DFT results

* gaseous trifluoromethane (CHF3), C atom (bonded to H and 3 F), isolated molecule: all-electron r2SCAN ΔSCF on r2SCAN+rVV10 geometries C 1s core-level shift with respect to C bound to 4 H atoms in gaseous CH₄ 8.12 eV
* dried non-crystalline SiO₂ with strained, surface-exposed Si and free OH at an areal density of 1.4 nm⁻², C atom (in C4H13N2Si; bonded to 3 H and N; one of 4 alike) of reacted SiH(NMe2)3 (split into C4H13N2Si (on O) and C2H6N (on Si)), at a coverage of 0.69/nm²: HSE06 ΔSCF on r2SCAN+rVV10 geometries (remark: not checked against measurements; one small patch, and a learned potential made the glass; the surface is metastable, as it has a lower form; other products may be lower) C 1s CLS (ref.: C bonded to 3 H and N in SiH(NMe2)3 gas) 0.21 eV
* TiN(111) with a complete O monolayer at the would-be N positions and 1/3 ML of H bound to O, C atom (in C2H6Al; bonded to 3 H and Al; C-Al 1.95 Å) of the adsorbed product of the step O-H* + AlMe3 → O-AlMe2* + CH4, at a coverage of 1.08/nm²: RPBE ΔSCF on r2SCAN+rVV10 geometries (remark: not checked against measurements; an idealized termination; the product may have lower forms; the hole is probably overscreened in this small cell) ΔBE(C 1s) vs. C bonded to 3 H and Al in AlMe3(g) (adsorbate-free surface work function added) -2.58 eV
* (111)-oriented CoSi₂ with a bare surface ending in the atomic planes Si, Co, Si, C atom (bonded to 2 H, N and C; one of 4 alike) of intact adsorbed Zr(NEtMe)4, at a coverage of 0.91/nm²: RPBE ΔSCF on r2SCAN+rVV10 geometries (remark: not checked against measurements) core-level C 1s binding-energy shift (relative to C bonded to 2 H, N and C in gaseous Zr(NEtMe)4, after adding the adsorbate-free surface's work function) 0.01 eV
* bare (110)-oriented tungsten surface, C atom (bonded to 2 H, N and C, and to W of the surface) of intact adsorbed Hf(NEtMe)4, at a coverage of 0.67/nm²: PBEsol ΔSCF on r2SCAN+rVV10 geometries (remark: not checked against measurements) core-level C 1s binding-energy shift (relative to C bonded to 2 H, N and C in gaseous Hf(NEtMe)4, after adding the adsorbate-free surface's work function) -0.34 eV
* bare (111)-oriented copper surface, C atom (in a molecule with no bond to the surface; bonded to H and 2 C; one of 6 alike) of intact adsorbed benzene, at a coverage of 1.14/nm²: r2SCAN ΔSCF on r2SCAN+rVV10 geometries (remark: not checked against measurements; a charge-transfer final state, so the main line may lie higher) core-level C 1s binding-energy shift (relative to C bonded to H and 2 C in gaseous C6H6, after adding the adsorbate-free surface's work function) -1.00 eV, final-state (screening) part of the C 1s shift (relative to C bonded to H and 2 C in gaseous C6H6, after adding the adsorbate-free surface's work function) -2.62 eV
* clean m-HfO₂(001), C atom (in C4F4; bonded to 2 C, and to Hf of the surface) of reacted hexafluorobutadiene (split into C4F4 (on Hf and O) and 2 × F (on Hf)), at a coverage of 0.95/nm²: r2SCAN ΔSCF on r2SCAN+rVV10 geometries (remark: not checked against measurements; the surface is metastable, as it has a lower form; other products may be lower; less sure, as electrons probably drifted into a level that the hole pulls down) C 1s core-level shift (CLS) vs. C bonded to 2 C and F in gas-phase C₄F₆ -4.12 eV, final-state (screening) part of the C 1s shift (relative to C bonded to 2 C and F in gaseous C4F6) -2.19 eV
* bare β-Si3N4(10-10), C atom (in C6H6N; bonded to H and 2 C, and to Si of the surface) of reacted aniline (split into C6H6N (on Si) and H (on N)), coverage 0.76 per nm²: PBEsol ΔSCF on r2SCAN+rVV10 geometries (remark: not checked against measurements; other products may be lower; less sure, as electrons probably drifted into a level that the hole pulls down) core-level C 1s binding-energy shift (relative to C bonded to H and 2 C in gaseous aniline, C-C 1.39 to 1.40 Å) 1.51 eV
* bare (0001)-oriented ruthenium surface, C atom (bonded to O and 2 C, and to Ru of the surface; C-O 1.39 Å, C-C 1.46 to 1.51 Å, C-surface Ru 2.32 Å; one of 2 alike) of intact adsorbed Ru(acac)3, at a coverage of 0.63/nm²: PBEsol ΔSCF on r2SCAN+rVV10 geometries (remark: not checked against measurements; partly dissociated, with a bond stretched by over 18%) E_B(C 1s) + Φ(adsorbate-free surface) − E_B(C 1s of C bonded to 4 H in gas-phase CH₄) -0.27 eV
* ZnO(0001) (wurtzite, hydroxylated, 5.6 bridging OH/nm²), C atom (in C4H12InN2; bonded to 3 H and N; C-N 1.44 Å; one of 2 alike) of the adsorbed product of the step O-H* + In(NMe2)3 → O-In(NMe2)2* + HNMe2, at a coverage of 0.92/nm²: PBEsol ΔSCF on r2SCAN+rVV10 geometries (remark: not checked against measurements; the slab has an unscreened polarization field; the product may have lower forms) core-level C 1s binding-energy shift (relative to C bonded to 3 H and N in gaseous In(NMe2)3) -2.40 eV
* clean (112̄0) surface of the 4H polytype of SiC, C atom (in C5H7O2; bonded to O and 3 C; one of 2 alike) of reacted acetylacetone (enol) (split into C5H7O2 (on C and Si) and H (on C)), at a coverage of 0.93/nm²: PBEsol ΔSCF on r2SCAN+rVV10 geometries (remark: not checked against measurements; other products may be lower) ΔE_B(C 1s) relative to C bonded to O and 2 C in the free Hacac molecule, C–O 1.25 Å, C–C 1.43–1.50 Å -1.63 eV
* amorphous Ta₂O₅ surface with OH at an areal density of 4.7 nm⁻², C atom (in C9H24N3Zr; bonded to 2 H, N and C; one of 3 alike) of the adsorbed product of the step O-H* + Zr(NEtMe)4 → O-Zr(NEtMe)3* + HNEtMe, at a coverage of 0.79/nm²: HSE06 ΔSCF on r2SCAN+rVV10 geometries (remark: not checked against measurements; one small patch, and a learned potential made the glass; the surface is metastable, as it has a lower form; the product may have lower forms) C 1s core-electron binding-energy shift referenced to the C with 2 H, N and C neighbours in gas-phase TEMAZr -0.71 eV
* bare (110)-oriented tantalum surface, C atom (in C8H13Pt; bonded to H and 2 C, and to 2 Ta of the surface) of reacted Pt(MeCp)Me3 (split into C8H13Pt (on Ta) and CH3 (on Ta)), at a coverage of 0.81/nm²: PBEsol ΔSCF on r2SCAN+rVV10 geometries (remark: not checked against measurements; other products may be lower) core-level C 1s binding-energy shift (relative to C bonded to H, 2 C and Pt in gaseous Pt(MeCp)Me3, C-C 1.43 Å, C-Pt 2.33 Å, after adding the adsorbate-free surface's work function) -1.03 eV
* model 4 of a 4H-SiC slab with SiO₂-covered polar surfaces, C atom (bonded to 3 Si at 1.88 to 1.90 Å and 1 P at 1.89 Å; bonded to the added P; 1.3 Å into the 4H-SiC from the interface at the Si face (0001) of 4H-SiC) at a C dangling bond (backed by three C, a C on a Si site of the top layer) with P in place of the C (charge 0; 0.6 Å into the 4H-SiC from the interface at the Si face (0001) of 4H-SiC) in a stack: PBEsol ΔSCF on HSE06 geometries (remark: atoms' shifts narrowly missed their lab check; one small model of the interface) E_B(C 1s) − ⟨E_B⟩(C 1s inside defect-free 4H-SiC) 0.32 eV, initial-state part of ΔE_B(C 1s) w.r.t. the mean E_B of interior sites in 4H-SiC with the defect absent 0.28 eV, core-hole screening component of the carbon 1s XPS shift from the mean peak position inside the 4H-SiC without the defect 0.04 eV
* adsorbate-free β-Ga₂O₃(010), C atom (in C2H6Al; bonded to 3 H and Al, and to Ga of the surface) of reacted AlMe3 (split into C2H6Al (on Ga and O) and CH3 (on Ga)), at a coverage of 0.73/nm²: r2SCAN ΔSCF on r2SCAN+rVV10 geometries (remark: not checked against measurements; the surface is metastable, as it has a lower form; other products may be lower) C 1s core-level shift with respect to C bound to 3 H and Al in gaseous TMA 1.19 eV, initial-state C 1s CLS (ref.: C bonded to 3 H and Al in gas-phase TMA, AlMe3) 2.64 eV, C 1s CLS final-state contribution (ref. C bonded to 3 H and Al, gaseous TMA) -1.45 eV
* clean m-ZrO₂(1̄11), C atom (in C3H9Si; bonded to 3 H and Si; one of 3 alike) of reacted SiMe3(NHSiMe3) (split into C3H9Si (on O) and C3H10NSi (on Zr)), at a coverage of 0.75/nm²: HSE06 ΔSCF on r2SCAN+rVV10 geometries (remark: not checked against measurements; other products may be lower) core-level C 1s binding-energy shift (relative to C bonded to 3 H and Si in gaseous SiMe3(NHSiMe3)) -0.21 eV